Calculations on gaseous Cr(CO)4(NMe3) (name: tetracarbonyl(trimethylamine)chromium) with ωB97X-D3(BJ) yield a q_Hirshfeld(Cr) of 0.24 e, a minimum Hirshfeld fragment charge of one carbonyl ligand of -0.16 e, a max. signed Hirshfeld charge on one CO ligand of -0.10 e and a total Hirshfeld charge on trimethylamine (NMe3) of 0.27 e.
With ωB97X-D3(BJ), we obtain for gaseous Cr(C6H6)(CO)3 (name: (benzene)tricarbonylchromium) a q_Hirshfeld(Cr) of 0.23 e, a Hirshfeld charge on the benzene ligand of 0.14 e and a charge per CO ligand (Hirshfeld) of -0.12 e.